DFT-r2SCAN gives hexagonal Mg3CuAl3Si2 [No. 189] a R(450 nm) of 66 %, a R(550 nm) of 57 %, a R(633 nm) of 67 % and a R(650 nm) of 69 %.
DFT-r2SCAN gives orthorhombic LaRuGa [No. 62] a R(450 nm) of 52 %, a R(550 nm) of 50 %, a R(633 nm) of 52 % and a R(650 nm) of 53 %.
r²SCAN+rVV10 predicts that orthorhombic InSb2Te4 [No. 63] has a R(450 nm) of 68 %, a R(550 nm) of 68 %, a R(633 nm) of 64 % and a R(650 nm) of 64 %.
DFT-r2SCAN gives Ti3CoNi2 [P4/mmm] a R(450 nm) of 51 %, a R(550 nm) of 44 %, a R(633 nm) of 39 % and a R(650 nm) of 39 %.
DFT-r2SCAN predicts that CaPd2 [P63/mmc] has a R(450 nm) of 53 %, a R(550 nm) of 52 %, a R(633 nm) of 51 % and a R(650 nm) of 53 %.
DFT-r2SCAN predicts that tetragonal MgZr4Pd5 [No. 123] has a R(450 nm) of 31 %, a R(550 nm) of 51 %, a R(633 nm) of 67 % and a R(650 nm) of 69 %.
DFT-r2SCAN gives LaYPt2Si2 [P-3m1] a R(450 nm) of 32 %, a R(550 nm) of 55 %, a R(633 nm) of 64 % and a R(650 nm) of 65 %.
DFT-r2SCAN gives trigonal Pt4Cu7Au [No. 164] a R(450 nm) of 59 %, a R(550 nm) of 65 %, a R(633 nm) of 71 % and a R(650 nm) of 71 %.
DFT-r2SCAN predicts that orthorhombic DyNiSi2 [No. 63] has a R(450 nm) of 46 %, a R(550 nm) of 50 %, a R(633 nm) of 48 % and a R(650 nm) of 48 %.
DFT-r2SCAN gives ScV3B8 [P6/mmm] a R(450 nm) of 53 %, a R(550 nm) of 53 %, a R(633 nm) of 54 % and a R(650 nm) of 54 %.
DFT-r2SCAN predicts that tetragonal BaMg2PtGa [No. 107] has a R(450 nm) of 52 %, a R(550 nm) of 58 %, a R(633 nm) of 66 % and a R(650 nm) of 68 %.
DFT-r2SCAN predicts that LaMg4In2 [P42/mnm] has a R(450 nm) of 60 %, a R(550 nm) of 62 %, a R(633 nm) of 66 % and a R(650 nm) of 67 %.